Calculated properties

pristine W(110), reaction Hf(NMe2)4 → C8H23HfN4* + H* (by C-H scission; Hf(NMe2)4 = tetrakis(dimethylamido)hafnium) at a full inhibitor layer of methoxytrimethylsilane (bound by SiMe3(OMe) → SiC4H11O* + ½ H2; 2.7 per nm²), 1.48 nm² cell | optB88-vdW//r2SCAN+rVV10 (remark: not checked against measurements) | reaction energy (from the separated reactants to the adsorbed products): 0.21 eV